formula; system; method; remark; ionization potential (IP) [eV]
BiSbSeTe₂; sheet, +3% uniaxial strain in its plane, at right angles to a shortest lattice vector; PW91; -; 5.07
BSb; sheet, -1% biaxial strain in its plane; DFT-r2SCAN; -; 4.60
GaS; sheet, on the lattice of GaSe; DFT-r2SCAN; -; 6.31
HfSe₂; sheet; DFT-r2SCAN; -; 5.94
BiSbTe₃; sheet, +1.5% biaxial strain in its plane; DFT-HSE06; doubtful; 5.53
BiZnSbTe₄; sheet; DFT-PBE; -; 4.72
ordered W₀.₅Mo₀.₅SSe; sheet, +1.6% biaxial strain in its plane; DFT-PBE; doubtful; 5.30
W2MoS6; sheet, +1% biaxial strain in its plane; DFT-PBE; -; 5.74
ZrS₂; sheet, -1% biaxial strain in its plane; DFT (LDA); -; 6.42
Pt₂HfSSe₅; sheet, +2% uniaxial strain along a shortest lattice vector; DFT-r2SCAN; doubtful; 5.87
GeSb2Se2Te2; sheet, -1.5% uniaxial strain along a shortest lattice vector; rVV10; doubtful; 5.92
HfZrS2Se2; sheet; HSE06@PBE; doubtful; 6.31